DFT (r2SCAN) run on Pt₆Ir₂Rh (Fmmm) finished: EFG V_zz (Rh) = -1.43 ×10²¹ V/m², EFG asymmetry (Rh) = 0.53